{"formula": "tetragonal Ga3Co2Mn", "sg": "P4/mmm", "case": "(110) biaxial strain, ε = -2.4%", "xc": "r²SCAN", "minimum optical phonon frequency ω_min at the Γ point (imaginary modes negative) [cm⁻¹]": 106.7}
{"formula": "orthorhombic Bi2Te2Se", "sg": "Immm", "xc": "MACE-MPA-0 (machine-learned potential)", "minimum optical phonon frequency ω_min at the Γ point (imaginary modes negative) [cm⁻¹]": -46.18}
{"formula": "TaGe2", "sg": "Fddd", "xc": "GGA-PBEsol", "minimum optical phonon frequency ω_min at the Γ point (imaginary modes negative) [cm⁻¹]": 95.11}
{"formula": "delafossite CuYO2", "sg": "R-3m", "case": "+1% [11-20] uniaxial strain", "xc": "GGA-PBEsol", "minimum optical phonon frequency ω_min at the Γ point (imaginary modes negative) [cm⁻¹]": 122.9, "mean electronic dielectric constant ε∞": 5.053, "mean long-wavelength refractive index": 2.248}
{"formula": "WHfNbO6", "sg": "P312", "xc": "r²SCAN", "remark": "doubtful: the cells may be in different spin or electronic states, so their differences needn't come from the stated change", "minimum optical phonon frequency ω_min at the Γ point (imaginary modes negative) [cm⁻¹]": -88.59}
{"formula": "tetragonal NiCr", "sg": "P4/mmm", "xc": "PET-OMat-S (machine-learned potential)", "minimum optical phonon frequency ω_min at the Γ point (imaginary modes negative) [cm⁻¹]": 198.9}
{"formula": "rhombohedral Sn3Ge3Si4", "sg": "R3m", "xc": "r²SCAN", "minimum optical phonon frequency ω_min at the Γ point (imaginary modes negative) [cm⁻¹]": 38.55}
{"formula": "H5NBr2", "sg": "Imm2", "case": "at 4 GPa", "xc": "rVV10", "minimum optical phonon frequency ω_min at the Γ point (imaginary modes negative) [cm⁻¹]": 90.77}